Computed values

antipolar orthorhombic (Pbca) HfO2 with Ce on 6.25% of the cation sites, with the dopants filling adjacent cation planes in turn, normal to the polar phase's c axis, stress-free, Hf30Ce2O64 cell by r2SCAN+rVV10 → min(apc, bpc, cpc) 5.024 angstrom, median of the three pseudocubic lattice parameters 5.073 angstrom, longest cell edge in the pseudocubic setting 5.239 angstrom
SiH(C2H4)⁺ (rearranged) + H + 2e⁻ channel in the electron ionization of gas-phase SiH2(C2H4) by B2GP-PLYP-D3(BJ)//ωB97X-D3(BJ) (remark: not checked against measurements) → reaction threshold energy from thermochemistry at 0 K 10.56 eV
hexagonal TaN [P-6m2, no. 187], O in an interstitial position, most stable position, O coordination: 3 Ta + 6 N by r2SCAN → Bader charge on O -1.15 e, V_Bader(O) 7.2 Å^3
amorphous In-Ga mixed oxide with a molar In-to-Ga ratio of 1:5, Ga atom (neighbours O at 1.85, 1.85, 1.88 and 1.90 Å; nearest metal Ga at 3.00 Å; 2.34 Å from the defect) at an O vacancy holding one H (charge 0; as H on metal; the missing O was bonded to 1 In and 3 Ga; nearest metals Ga at 1.9 Å, Ga at 2.1 Å, In at 2.3 Å, Ga at 2.3 Å and In at 3.5 Å) by r2SCAN (remark: not checked against measurements; a learned potential made the glass; it may ionize in a larger cell; this method's Ga and In couplings were 30 to 70% too small in two measured radicals; the isotropic part lacks core polarization; this form is never the stable one in HSE06) → isotropic hyperfine parameter for ⁶⁹Ga 88.1 MHz, ⁶⁹Ga principal hyperfine coupling (smallest in magnitude) 82.6 MHz, ⁶⁹Ga hyperfine coupling Ayy (intermediate-magnitude principal value) 83.2 MHz, largest-magnitude principal component of the gallium-69 hyperfine interaction 98.4 MHz
initially clean Cu(111) surface with Cl at a coverage of 1.5 × 10¹⁴ cm⁻², recoil ejection of CuCl from the surface, kick along the outward normal to the group CuCl as a whole with ligands that it shared with its neighbours, which has 9 Cu-Cu and 2 Cl-Cu bonds to the surface and whose Cu lies 1.84 Å below the highest atom, 0.66 nm² cell at 0 K by r2SCAN molecular dynamics (remark: not checked against measurements) → estimated asymptotic outward kinetic energy of CuCl for an initial recoil energy of 4.85 eV 0.05 eV, estimated asymptotic outward kinetic energy of CuCl for an initial recoil energy of 7.156 eV 2.43 eV
tetragonal TlCu2S2 [I4/mmm, no. 139], cell and coordinates from the r²SCAN meta-GGA by LAK → Sharvin conductance per unit area through the (001) plane 0.165 ×10¹⁵ S/m², Sharvin conductance per unit area through the (100) plane 0.415 ×10¹⁵ S/m², Sharvin conductance per unit area through the (110) plane 0.396 ×10¹⁵ S/m², Sharvin conductance per unit area through the (101) plane 0.403 ×10¹⁵ S/m², Sharvin conductance per unit area through the (111) plane 0.392 ×10¹⁵ S/m²
ZrCl4 adsorbate on a bare silicon (100) substrate, p(2×2) buckled-dimer surface, not dissociated, surface concentration 0.85E14 cm-2 by ωB97M-V//r2SCAN+rVV10 (remark: the same calculation in r2SCAN+rVV10 missed its lab check; partly dissociated, with a bond stretched by over 18%; at best metastable, as a reacted form is lower in r2SCAN+rVV10) → E_ads (negative for stable adsorption) -1.82 eV
the reaction SiF3I* → SiF3* + I* on Si-terminated NiSi2(111) by harmonic transition-state theory on r2SCAN+rVV10//rev-vdW-DF2 (remark: the same calculation in rev-vdW-DF2 missed its lab check on barriers) → decadic logarithm of the forward rate coefficient in s⁻¹ at 200 °C 7.9, decadic logarithm of the forward rate coefficient in s⁻¹ at 300 °C 8.6, decadic logarithm of the forward rate coefficient in s⁻¹ at 400 °C 9.2, log10 of the backward rate constant in site⁻¹ s⁻¹ at 300 °C and unit coverages -1.5, log10 of the reactive uptake coefficient per gas-surface collision at T = 300 °C -4.7